First-principles data

Task: estimate the DFT-HSE06 result for a neutral Ge vacancy in Rb2GeF6 (P63mc) (36-atom cell, from the pure elements) (remark: doubtful: it includes the strain energy of another functional's geometry).
Answer: formation energy E_f 15.79 eV

Q: What does DFT-r2SCAN give for a neutral V_Sn center (site 3 of 3) in Sn3Ge13 (Cm) (supercell size: 48 atoms, chemical potential limit: Sn-rich) (remark: doubtful: a label or description may not fit the structure that was computed)?
A: The formation energy E_f is 1.60 eV.

Q: What does r2SCAN+D3(BJ)-ATM give for a neutral Zn_Te center (site 6 of 7) in HgZn6Te7 (P1) (28-atom cell, chemical potentials of the pure elements)?
A: The formation energy E_f is 3.77 eV.

Q: What does TM give for a neutral Ga-on-As antisite in GaAl3P3As (Amm2) (32-atom cell, from the pure elements) (remark: doubtful: it includes the strain energy of another functional's geometry)?
A: The formation energy E_f is 2.87 eV.

Task: estimate the PET-MAD-S 1.6 (machine-learned potential) result for a neutral Ge_i center in Sr2IrPt3Ge4 (P-4m2) (30-atom cell, chemical potentials of the pure elements).
Answer: formation energy E_f 2.40 eV

Q: What does SevenNet-l3i5 (machine-learned potential) give for a neutral In-on-Ge antisite in CdIn2GeO6 (R3) (40-atom cell, from the pure elements)?
A: The formation energy E_f is 1.64 eV.

Q: What does DFT-r2SCAN give for a neutral Pt_Y center in SrYPt2P2 (P-3m1) (24-atom cell, chemical potentials of the pure elements)?
A: The formation energy E_f is 4.96 eV.

Q: What does DFT-HSE06 give for a neutral O interstitial in Y2VAsO8 (I-4m2) (36-atom cell, from the pure elements) (remark: doubtful: it includes the strain energy of another functional's geometry)?
A: The formation energy E_f is 1.60 eV.

Q: What does MACE-MPA-0 (machine-learned potential) give for a neutral V_Co center in Co2Pd3 (R-3m) (supercell size: 35 atoms, chemical potential limit: Pd-rich)?
A: The formation energy E_f is 1.58 eV.

Task: estimate the MS0 result for a neutral N_C center in Y4CNO2 (I4/mmm) (32-atom cell, chemical potentials of the pure elements) (remark: doubtful: it includes the strain energy of another functional's geometry).
Answer: formation energy E_f -2.26 eV

Q: What does r2SCAN+D3(BJ)-ATM give for a neutral V_Sb center in GaSb (gallium antimonide) (R-3m) (supercell size: 28 atoms, chemical potential limit: Ga-rich)?
A: The formation energy E_f is 2.40 eV.

Task: estimate the rVV10 result for a neutral V_Te center (site 3 of 7) in Ge2Sb4STe7 (Cm) (42-atom cell, chemical potentials of the pure elements).
Answer: formation energy E_f 1.38 eV

Q: What does DFT-r2SCAN give for a neutral Pt-on-Sb antisite in SrPt5Sb (P-1) (42-atom cell, from the pure elements)?
A: The formation energy E_f is 2.19 eV.

Task: estimate the PET-OMat-S (machine-learned potential) result for a neutral Ge_Sn center (site 1 of 2) in Sn2Ge6Se7Te (Pm) (32-atom cell, chemical potentials of the pure elements) (remark: doubtful: it includes the strain energy of another functional's geometry).
Answer: formation energy E_f 0.34 eV

Task: estimate the BEEF-vdW result for a neutral Ti_Pt center (site 1 of 2) in TiSnPt2Se8 (P3m1) (36-atom cell, chemical potentials of the pure elements) (remark: doubtful: it includes the strain energy of another functional's geometry).
Answer: formation energy E_f -1.61 eV

Q: What does DFT-PBEsol give for a neutral W_Mo center in TaNbWMo (F-43m) (32-atom cell, chemical potentials of the pure elements)?
A: The formation energy E_f is 0.16 eV.

Q: What does DFT-HSE06 give for a neutral Mg interstitial in Mg7TiH16 (Fm-3m) (24-atom cell, from the pure elements) (remark: doubtful: it includes the strain energy of another functional's geometry)?
A: The formation energy E_f is 3.38 eV.

Task: estimate the MACE-MPA-0+D3(BJ) (machine-learned potential) result for a neutral Zn_Mg center (site 2 of 2) in Mg3ZnO4 (C2/c) (32-atom cell, chemical potentials of the pure elements).
Answer: formation energy E_f 2.99 eV

Q: What does SevenNet-0 (machine-learned potential) give for a neutral O_i center in Li3Tl (Fm-3m) (supercell size: 32 atoms, chemical potential limit: Li-rich)?
A: The formation energy E_f is -3.13 eV.

Q: What does MACE-MPA-0 (machine-learned potential) give for a neutral V_Al center in ZnAl (P4/nmm) (supercell size: 32 atoms, chemical potential limit: Zn-rich)?
A: The formation energy E_f is 0.45 eV.

Q: What does DFT-r2SCAN give for a neutral Pd vacancy in PdPtGe (P31m) (27-atom cell, from the pure elements)?
A: The formation energy E_f is 0.86 eV.

Task: estimate the DFT-r2SCAN result for a neutral Ta_V center in ZrTaV2Ge2 (P4mm) (24-atom cell, chemical potentials of the pure elements).
Answer: formation energy E_f 0.38 eV

Task: estimate the r2SCAN+SOC result for a neutral Sr_Ba center (next to 4 Ba and 4 Sr) in Ba5Sr4 (I4/mmm) (supercell size: 27 atoms, chemical potential limit: Ba-rich) (remark: doubtful: it includes the strain energy of another functional's geometry).
Answer: formation energy E_f -0.02 eV

Q: What does rVV10 give for a neutral Se_Ga center in In3GaTeSe3 (Pmn21) (32-atom cell, chemical potentials of the pure elements)?
A: The formation energy E_f is 1.81 eV.

Task: estimate the DFT-r2SCAN result for a neutral P_V center (site 2 of 2) in VPO4F (P-1) (28-atom cell, chemical potentials of the pure elements).
Answer: formation energy E_f 3.17 eV

Task: estimate the DFT-HSE06 result for a neutral Sc_Mo center in CaSc2MoO6 (R3) (40-atom cell, chemical potentials of the pure elements) (remark: doubtful: it includes the strain energy of another functional's geometry).
Answer: formation energy E_f -4.98 eV

Task: estimate the DFT-HSE06 result for a neutral V_Zn center (6-fold site) in LaTi2Zn9 (C2/m) (36-atom cell, chemical potentials of the pure elements) (remark: doubtful: it includes the strain energy of another functional's geometry).
Answer: formation energy E_f 1.18 eV

Task: estimate the DFT-r2SCAN result for a neutral Se vacancy (next to 2 Pd and 1 Sn) in a sheet of PdSnSe4 (36-atom cell, from the pure elements).
Answer: formation energy E_f 1.22 eV

Q: What does PET-OMat-S (machine-learned potential) give for a neutral V_Zr center (site 1 of 2) in Zr4NbN5 (R-3m) (30-atom cell, chemical potentials of the pure elements)?
A: The formation energy E_f is 2.56 eV.

Q: What does DFT-HSE06 give for a neutral Na_Cd center in Na6CdGe2 (C2/m) (36-atom cell, chemical potentials of the pure elements) (remark: doubtful: it includes the strain energy of another functional's geometry)?
A: The formation energy E_f is 0.93 eV.

Q: What does DFT-r2SCAN give for a neutral Se_As center (site 2 of 2) in Y4BiAs2Se (P2/m) (32-atom cell, chemical potentials of the pure elements)?
A: The formation energy E_f is -0.30 eV.

Q: What does MACE-MPA-0 (machine-learned potential) give for a neutral V_Tl center in Tl2PbHfS4 (C2/c) (32-atom cell, chemical potentials of the pure elements)?
A: The formation energy E_f is 0.61 eV.